Calculated properties

We ran DFT (LDA) on tetragonal ordered AlSb0.25As0.5P0.25 (space group P-42m) (remark: doubtful: it includes the strain energy of another functional's geometry) and found that its energy of mixing from Al4As3P and Al4Sb3P in the P-43m structure is 20.99 meV/atom.